DFT results

crystal & symmetry & method & remark & result \\
\hline
YRh$_2$(111) (Fd$\bar{3}$m) with a PtTe$_2$(0001) (P$\bar{3}$m1) overlayer & - & r2SCAN+rVV10 & - & interfacial work of separation 1.86 J/m^2; minimum atom–atom distance between film and substrate 2.44 angstrom; interfacial contact potential 1.09 eV \\
Mg3Hf on amorphous HfO2 & - & r2SCAN with HSE06 band edges & a learned potential made the glass; doubtful & φ$_{Bp}$ 4.56 eV \\
SiGe (Ge fraction 0.15625)/SiGe (Ge fraction 0.875), (110) orientation, at the in-plane lattice constant of Si & - & HSE06 with spin–orbit coupling & - & electron barrier from the first layer into the second layer 0.0889 eV; hole barrier from the first layer into the second layer -0.754 eV; calculated band gap of the first layer 0.993 eV; calculated band gap of the second layer 0.328 eV \\
film of SiTe$_2$(10$\bar{1}$0) (P$\bar{3}$m1) on PbSe(111) (Fm$\bar{3}$m), lattice match 3 & - & r2SCAN+rVV10 with HSE06 band edges & this method failed a lab check: a barrier's change between two metals on one substrate & φ$_{Bp}$ -0.250 eV \\
Cu$_3$ScO$_6$ & C2/m & r²SCAN & - & formation energy per atom -1.30 eV/atom \\
MgGeN$_2$(010) (Pna2$_1$) covered by AlN(11$\bar{2}$0) (P6$_3$mc) & - & r2SCAN+rVV10 with HSE06 band edges & - & hole barrier from the film into the substrate -0.164 eV; electron barrier from the substrate into the film 1.31 eV \\
CuZn(110) on top of Mo-terminated tungsten carbide-type MoC(0001) & - & r2SCAN+rVV10 & - & interfacial work of separation 3.77 J/m^2; adhesion energy W$_{ad}$ (capped at twice the metal's surface energy) 3.23 J/m^2; contact angle (CA) 0 deg; interfacial distance 2.20 angstrom \\
Al$_2$O$_3$(01$\bar{1}$2) (R$\bar{3}$c) covered by BaBr$_2$(100) (Pnma), lattice match 3 & - & r2SCAN+rVV10 with HSE06 band edges & - & hole barrier from the film into the substrate 0.918 eV; electron barrier from the substrate into the film -2.09 eV \\